DFT results

Calculations on NH4MnAs3S6 in R3 with r²SCAN yield a conduction-band effective mass of 1.60 m_0.
Calculations on Sr3ReH7 in P63/mmc with HSE06 yield a computed minimum direct band gap of 1.82 eV, a computed Eg (with SOC) of 1.50 eV and a computed spin-orbit-corrected direct band-gap energy of 1.69 eV.
Calculations on FeTi4(PO4)6 in P-1 with r2SCAN+U yield a conduction-band effective mass of 28.00 m_0.
With r2SCAN+U, we obtain for KLiPuCl6 in P-31c a NN Li–Cl separation of 2.59 Å, a NN Pu–Cl separation of 2.61 Å and a NN K–Cl separation of 3.14 Å.
Calculations on Pd9Cu3B5 in P-62m with r²SCAN yield a Vzz at the Cu nucleus of -1.16 ×10²¹ V/m², an EFG asymmetry parameter η at the Cu site of 0.85, an abs(CQ) for Cu of 6.17 MHz and a max. NQR freq. (Cu) of 3.44 MHz.
With r²SCAN, we obtain for Er2CoGa8 in P4/mmm a shear modulus of elasticity of 53.3 GPa, a Young's modulus of 133 GPa, a transverse contraction ratio of 0.25, a calculated density of 8.29 g cm⁻³, a bulk modulus of 88.7 GPa and an AU of 0.07.
With r²SCAN, we obtain for Ti4InGe7 in I-4m2 an elastic modulus c11 of 227 GPa, an elastic modulus c12 of 90.9 GPa, an elastic modulus c13 of 54.9 GPa, an elastic modulus c33 of 186 GPa, an elastic modulus c44 of 69.0 GPa and an elastic modulus c66 of 103 GPa.
With r²SCAN, we obtain for Ca3AgIn3Sn2 in P-62m an elastic modulus c11 of 86.4 GPa, an elastic modulus c12 of 35.2 GPa, an elastic modulus c13 of 26.4 GPa, an elastic modulus c33 of 93.4 GPa and an elastic modulus c44 of 35.3 GPa.